Simulation summary

Compound	Symmetry	experimental value	Method	ΔEf [eV/atom]
BiRhRuO6	P312	-	DFT-r2SCAN	-1.08
Y3AlN4	Cmc2_1, No. 36	-	DFT-r2SCAN	-1.83
ScCr2As2	P4/nmm	-	r2SCAN+rVV10	-0.75
CaPbBi2O8	P2, No. 3	-	DFT-r2SCAN	-1.33
Cu5ScO4	Pc	-	DFT-r2SCAN	-1.29
La2Th2Pu	R-3m	-	DFT-r2SCAN	0.02
phosphoric anhydride	Pmn2_1, No. 31	P4O10 (H (hexagonal), R3c): formation enthalpy -3009.9 kJ/mol, or -2.2283 eV/atom	r2SCAN+rVV10	-2.09
VNiC	Cmcm, No. 63	-	DFT-r2SCAN	-0.01